Simulation summary

With r2SCAN, we obtain for an ultrathin sheet of trigonal HfSSe in No. 156 (2-layer-thick film) a me* of 0.40 mₑ. Calculations on K2SnO3 in Pnma with r2SCAN yield a me* of 0.44 mₑ. With LDA, we obtain for orthorhombic MgZnSi₂O₆ in No. 23 a me* of 0.49 mₑ. Calculations on a sheet of SnSSe in C2/m (1 layer) with PBEsol+D3(BJ) (remark: doubtful) yield a me* of 0.31 mₑ. Calculations on an ultrathin sheet of monoclinic In₃Se₂S in No. 8 (1 layer thick) with vdW-DF2 yield a me* of 0.20 mₑ. With PBEsol, we obtain for rhombohedral ordered Sc₀.₅In₀.₅N in No. 166 a me* of 0.70 mₑ. Calculations on an ultrathin sheet of ordered In₀.₁₂₅Ga₀.₈₇₅Se with PBEsol yield a me* of 0.16 mₑ. With PBE, we obtain for monoclinic Zn₅HgS₄Se₂ in No. 8 a me* of 0.12 mₑ. Calculations on monoclinic WMoSeTe₃ in No. 12 with PW91 (remark: doubtful) yield a me* of 0.56 mₑ. Calculations on cubic magnesium cadmium indium oxide MgCdIn₄O₈ in No. 216 with revPBE+D3(BJ) yield a me* of 0.21 mₑ. With r²SCAN+rVV10, we obtain for an ultrathin sheet of rhombohedral ScGeBiTe₄ in No. 160 (1 layer thick) a me* of 0.53 mₑ. With PBEsol, we obtain for otavite (CdCO3) in R-3c a me* of 0.58 mₑ. Calculations on cubic BaSrZrTiO₆ in No. 216 with PBEsol yield a me* of 0.58 mₑ. Calculations on GaAl3PSb3 in Amm2 with PBE+D4 (remark: doubtful: the gap is so narrow that the bands may be inverted) yield a me* of 0.18 mₑ. With r²SCAN+rVV10, we obtain for orthorhombic Sn₄SiGe₃O₁₆ in No. 71 a me* of 0.24 mₑ. With PW91, we obtain for triclinic SnGeSi₂O₈ in No. 1 a me* of 0.67 mₑ. With r²SCAN+D3(BJ), we obtain for monoclinic Ga₄Te₂SeS in No. 8 (remark: doubtful) a me* of 0.32 mₑ. Calculations on monoclinic magnesium cadmium telluride MgCd₂Te₃ in No. 8 with LAK yield a me* of 0.14 mₑ. Calculations on tetragonal lithium gallium sulfide LiGaS₂ in No. 122 with WC yield a me* of 0.33 mₑ. Calculations on Mg2Cd2ZnHgTe6 in C2 with LDA+U yield a me* of 0.09 mₑ. Calculations on monoclinic Ga₄Al₂P₃SbAs₂ in No. 8 with LDA yield a me* of 0.21 mₑ. With PBEsol, we obtain for an ultrathin sheet of TiPt₂S₂Se₄ a me* of 0.72 mₑ. With PBEsol, we obtain for HfSi2GeO8 in P-1 a me* of 0.47 mₑ. Calculations on YScInN3 in I4mm with PBEsol yield a me* of 0.27 mₑ.